First-principles data

With r²SCAN on HSE06 geometries, we obtain for Cr on Zr's site in monoclinic ZrO2 (space group P21/c) (charge +1, spin 1/2, about C1 symmetry, nucleus: Zr with 7 O at 2.03 to 2.30 Å, 3.13 Å from the atom with the most spin) (remark: hardly checked against measurements for such a metal; the isotropic part is numerically unsure by about 3 MHz; the isotropic part lacks core polarization; in a test radical the isotropic part was over 25% off the all-electron value) an a_iso(⁹¹Zr) of -20.7 MHz.